Computed values

LAK predicts that Te (tellurium) [No. 221] has a N(E) within ~0.4 eV of E_F of 0.590 states/eV per atom.

rev-vdW-DF2 predicts that ZrCuSiAs [P4/nmm] has a N(E) within ~0.4 eV of E_F of 0.213 states/eV per atom.

PBE gives CN3NbTi3 [No. 160] a N(E) within ~0.4 eV of E_F of 0.395 states/eV per atom.

rSCAN predicts that Ga substituting for Ge in GeSi2C2Sn [I-4m2] (1 in 5) has a N(E) within ~0.4 eV of E_F of 0.184 states/eV per atom.

PBE predicts that CuGe2InO6 [No. 146] has a N(E) within ~0.4 eV of E_F of 0.114 states/eV per atom.

PBE predicts that Ge substituting for Si (site 1 of 8) in Ti2NbVSi8 [Pmm2] (6.25% Ge) has a N(E) within ~0.4 eV of E_F of 0.453 states/eV per atom.

r²SCAN gives P substituting for Ge (site 1 of 5) in Sn2Ge5Si [P3m1] (20% P) a N(E) within ~0.4 eV of E_F of 0.332 states/eV per atom.

PBEsol gives CuLaSi [No. 194] a N(E) within ~0.4 eV of E_F of 0.619 states/eV per atom.

PBEsol predicts that As2Mg2P4Zn [No. 111] has a N(E) within ~0.4 eV of E_F of 0.269 states/eV per atom.

PBEsol predicts that Pt substituting for Pd in L12 PdCu3 [Pm-3m] (1 in 8) has a N(E) within ~0.4 eV of E_F of 0.388 states/eV per atom.

WC predicts that a S atom occupying a N lattice site (next to 3 Hf and 3 Ti) in HfN5Ti2Zr2 [No. 160] (20% S) has a N(E) within ~0.4 eV of E_F of 0.442 states/eV per atom.

LDA gives CoNiF4 [Cmmm] a N(E) within ~0.4 eV of E_F of 0.841 states/eV per atom, a spin polarization P close to the Fermi level of -53.88 % and a maximum atom-resolved spin moment of 2.541 Bohr magnetons.